We ran r2SCAN+rVV10 on Si2Cl6 adsorbed on α-cristobalite SiO2(101) with 2.4 × 10¹⁴ OSiMe3 and 2.4 × 10¹⁴ OH per cm² (associative (non-dissociative) adsorption at 0.61 nm⁻²) (remark: distant slab atoms move, so it may depend on the cell's size; one of several forms of this termination) and found that its deformation energy of the substrate is 0.03 eV, its E_def(adsorbate) is 0.04 eV, its adsorbate-slab interaction energy, excluding deformation energies is -0.57 eV and its adsorption energy contribution from nonlocal vdW correlation is -0.45 eV.